Computed values

Crystal; Symmetry; Functional; Calculated energy gap [eV]
CeFeC2; Cc; hybrid DFT (HSE06); 0.52